Computed values

compound & symmetry & system & theory & remark & result & experimental value \\
\hline
CsCl-type IrAl & - & - & PBEsol & without LO-TO splitting & highest phonon wavenumber at q = 0 (without LO–TO splitting) 298 1/cm & - \\
YScB$_{2}$N$_{4}$ & P4/mmm, tetragonal & - & LDA & doubtful: it includes the strain energy of another functional's geometry & formation energy -0.18 eV atom⁻¹ & - \\
HfSiO4 & F-43m & -2.4% biaxial strain in the (001) plane & GW (G0W0 from PBE) & - & calculated direct band gap 6.991 eV & - \\
BaSrZrTiO$_{6}$ & F$\bar{4}$3m, cubic & -1% biaxial strain in the (001) plane & MACE-MPA-0 (machine-learned potential) & - & atomic volume 13.7 Å³ per atom & - \\
Y$_{2}$ScInN$_{4}$ & Cm, monoclinic & -0.75% uniaxial strain along [100] & PET-OMAD-S (machine-learned potential) & - & atomic volume 13.1 Å³ per atom & - \\
Sc$_{2}$InN$_{3}$ & P$\bar{3}$m1, trigonal & at 3 GPa & PBE & - & atomic volume 11.8 Å³ per atom & - \\
SnSi$_{5}$C$_{6}$ & P3m1, trigonal & - & GFN1-xTB (tight binding) & - & electron band mass 0.77 mₑ & - \\
Pb$_{2}$CaTa$_{3}$O$_{9}$ & P4/mmm, tetragonal & +1% biaxial strain in the (001) plane, other dimensions held & PBEsol & - & N(E) within ~0.4 eV of E$_{F}$ 0.357 states/eV per atom; elastic strain energy 3.586 meV/atom; mean in-plane normal stress in the tension-positive convention 4.711 GPa & - \\
AgInSn2 & P-6m2 & -3% uniaxial strain along [11-20] & PBEsol & - & atomic volume 25.3 Å³ per atom & - \\
Sr$_{2}$MgGe$_{2}$O$_{7}$ melilite & - & +0.5% uniaxial strain along [001] & r2SCAN & - & electron band mass 0.42 mₑ & - \\
SiSn & P63mc & - & PET-OMAD-S (machine-learned potential) & - & atomic volume 26.9 Å³ per atom & - \\
CdAg$_{2}$Sn & Fm$\bar{3}$m, cubic & - & PET-MAD-S 1.6 (machine-learned potential) & - & atomic volume 20.1 Å³ per atom & - \\
Ag$_{2}$ScAlO$_{4}$ & P$\bar{6}$m2, hexagonal & - & MACE-MPA-0+D3(BJ) (machine-learned potential) & without LO-TO splitting & highest phonon wavenumber at q = 0 (without LO–TO splitting) 662 1/cm & - \\
Ti$_{4}$In$_{2}$CO & P$\bar{3}$m1, trigonal & - & PBEsol & - & length of lattice vector a 3.092 Å; c 13.87 Å; ρ$_{calc}$ 6.497 g/cm³; average nearest-neighbor distance 2.310 Å & - \\
halite (sodium chloride) & - & +2% uniaxial strain along [001], other dimensions held & PBE & - & calculated direct band gap 5.106 eV & unstrained NaCl (cubic, Fm-3m): band gap 8.8 eV \\
InGaAlSb$_{3}$ & Cm, monoclinic & - & SevenNet-0 (machine-learned potential) & - & polycrystalline shear modulus in the Voigt-Reuss-Hill approximation 14.02 GPa; Hill Young's modulus E$_{H}$ 37.74 GPa; ν$_{H}$ 0.346; empirically estimated Vickers hardness 2.117 GPa; v$_{L}$ (polycrystal) 3.465 km/s; polycrystalline shear wave velocity 1.682 km/s & - \\